According to HSE06, C on O's site near the interface of amorphous SiO2 on amorphous InGaZnO4 (2.5 Å into the amorphous InGaZnO4 from interface 2) (remark: one site in one model; one charge is only metastable; the glass itself may hold the carrier; includes a wider rearrangement of the stack; an unsure charge correction; its depth differs with its charge; this method missed its lab check) has a +4/-2 trap level above the valence band edge of amorphous InGaZnO4 of 2.67 eV.